Computed values

Crystal & Symmetry & Method & Calculated band gap with spin-orbit coupling [eV] \\
\hline
YPt3As & I4mm & HSE06 & 0.00 \\